W3MoS6Te2 (space group P-6m2, #187)
functional: r2SCANh
calculated occupied-unoccupied gap: 0.195 eV

Sc3RhGaAl2Sn2 (space group Amm2)
functional: SG4
remark: doubtful: it includes the strain energy of another functional's geometry
formation energy per atom: -0.7 eV per atom

LiMnIrO6 (space group P312, #149), (11-20) surface plane, 10.0 Å thick layer
functional: hybrid DFT (HSE06)
ionization potential (IP): 7.8 eV

BaSrMgIn (space group F-43m, #216), (110) surface plane, 8.8 Å thick layer
functional: r2SCAN+D3(BJ)
E_vac − E_F: 2.9 eV

GaAl3P2As2 (space group Cmm2, #35)
functional: WC
calculated largest energy gap near the Fermi level: 1.173 eV
calculated occupied-unoccupied gap: 1.173 eV

ZrRuRhGa (space group F-43m, #216), (110) surface plane, 8.8 Å thick layer
functional: SCAN+rVV10
D(E) averaged from about 0.2 eV below to about 0.2 eV above E_F: 0.462 states/eV per atom

Zr3AlC (space group Cmcm, #63), neutral C self-interstitial, calculated in a cell of 30 atoms
functional: DFT (r2SCAN)
maximum host-atom displacement: 0.148 Å

NbMo2Si6 (space group C222, #21)
functional: optB88-vdW
D(E) averaged from about 0.4 eV below to about 0.4 eV above E_F: 0.265 states/eV per atom

clausthalite (PbSe), Ca dopant on a Pb site, 1 of 16 replaced
functional: hybrid DFT (HSE06)
calculated largest energy gap near the Fermi level: 0.838 eV
calculated occupied-unoccupied gap: 0.838 eV
experimental value: undoped PbSe (cubic, Fm-3m): band gap = 0.28 eV (298 K)

TiMo3Se8 (space group Pmm2, #25), P dopant on a Se site (site 3 of 4), 1 of 16 replaced
functional: DFT (r2SCAN)
remark: doubtful: it includes the strain energy of another functional's geometry
substitutional energy: 1.3 eV

TaWCo4 (space group P-3m1, #164)
functional: EAM (force field)
lowest zone-center optical phonon frequency (negative if imaginary): 56.73 cm-1

LiNbO3-type ZnSnO3 (space group R3c, #161)
functional: SevenNet-0 (machine-learned potential)
formation energy per atom: -1.6 eV per atom

LaCo2SiP (space group I4mm, #107), (100) surface plane, 5.9 Å thick layer
functional: DFT (PBEsol)
calculated energy gap: 0.0 eV

Sc6CuAuAl4 (space group I4/mmm, #139)
functional: WC
D(E) averaged from about 0.4 eV below to about 0.4 eV above E_F: 0.721 states/eV per atom

La6Co2N (space group C2/m, #12), (110) surface plane, 14.9 Å thick layer
functional: DFT (PBEsol)
calculated energy gap: 0.0 eV

BaSrAu2As2 (space group I-4m2, #119)
functional: DFT (PBEsol)
remark: doubtful: it relaxed to a cell whose proportions differ from the given one's by over 8%
mean atomic volume: 26 Å³/atom

BiSb3O2S4 (space group Cm, #8)
functional: DFT (PBEsol)
remark: doubtful: the cell and its end members may not have kept one structure
mixing enthalpy with respect to Cmc21 Bi2OS2 and Cmc21 Sb2OS2: 4.31 meV atom⁻¹

CaHgBr2 (space group R-3m, #166), (11-20) surface plane, 10.4 Å thick layer
functional: MS-PBEl
ionization potential (IP): 5.0 eV

Pt8Au (space group I4/mmm, #139), neutral N interstitial, supercell size: 27 atoms, chemical potential limit: Pt-rich
functional: DFT (PBEsol)
ΔE_f: 2.7 eV

InAg (space group Pmma, #51)
functional: r2SCAN+SOC
D(E) averaged from about 0.4 eV below to about 0.4 eV above E_F: 0.277 states/eV per atom

Cu3Si (space group P6_3/mmc, #194), (0001) surface plane, 10.2 Å thick layer
functional: HSEsol
remark: doubtful: it includes the strain energy of another functional's geometry
E_surf: 1.4 J m⁻²

Ti2MoCu (space group Fm-3m), (110) surface, 4.3 Å film
functional: rev-vdW-DF2
calculated energy gap: 0.0 eV

LaPdHg (space group P31m, #157), Zn dopant on a Pd site (next to 6 Hg and 3 La), 1 of 9 replaced
functional: AM05
remark: doubtful: it includes the strain energy of another functional's geometry
substitutional energy: 0.6 eV

Ra2GeO4 (space group I4/mmm, #139)
functional: DFT (PBEsol)
remark: doubtful: two programs disagree under PBEsol
lowest zone-center optical phonon frequency (negative if imaginary): 65.66 cm-1

MgNi2Al (space group Fm-3m, #225)
functional: mBEEF
D(E) averaged from about 0.2 eV below to about 0.2 eV above E_F: 0.558 states/eV per atom
Fermi-surface average of v_F: 5.844 10⁵ m/s

Zr6NbC7 (space group R-3m, #166), neutral Zr vacancy (site 2 of 3), calculated in a cell of 42 atoms
functional: hybrid DFT (HSE06)
remark: doubtful: the cell's symmetry or starting geometry may have kept it from a lower structure
D(E) averaged from about 0.4 eV below to about 0.4 eV above E_F: 0.163 states/eV per atom

HfCuGa (space group P-62m)
functional: OFR2
remark: doubtful: it includes the strain energy of another functional's geometry
formation energy per atom: -0.4 eV per atom

Fr2SnI4, thin film exposing the (100) face, ~9 Å thick, indexed on the ordered crystal's axes, outermost I replaced by Cl
functional: hybrid DFT (HSE06)
calculated min. direct gap: 1.936 eV

Ca2Cu3O5 (space group Cmmm), (100) surface, 7.7 Å film
functional: DFT (PBEsol)
D(E) averaged from about 0.2 eV below to about 0.2 eV above E_F: 0.636 states/eV per atom

AgF2 (space group Pbcn, #60), (010) surface plane, 10.6 Å thick layer
functional: DFT (PBEsol)
E_vac − E_F: 7.2 eV

PdAu7 (space group Fm-3m, #225), Cd dopant on a Pd site, 1 of 4 replaced
functional: DFT (PBEsol)
substitutional energy: -0.1 eV

Si3GeS4Se4 (space group P1)
functional: DFT (LDA)
remark: doubtful
hole effective mass (harmonic mean over directions): 1.703 m0